r2SCAN+rVV10 run on tetragonal TiIr finished: density of electronic states g(E) within roughly 0.2 eV on either side of the Fermi level = 0.875 states/eV per atom, avg. Fermi velocity vF = 4.490 10⁵ m/s
mBEEF run on tetragonal Ba2Cd4InSi3 (space group P-4m2, No. 115) finished: density of electronic states g(E) within roughly 0.2 eV on either side of the Fermi level = 0.266 states/eV per atom